Calculated properties

At the DFT-PBEsol level, magnesium atoms randomly occupying aluminum lattice sites in aluminum (Al) (space group Fm3̄m) (12.0 defects per 100 lattice sites) shows a shortest Mg–Mg distance of 2.88 Å, a minimum interatomic distance r_min for Mg-Al pairs of 2.84 Å and a shortest Al–Al distance of 2.78 Å.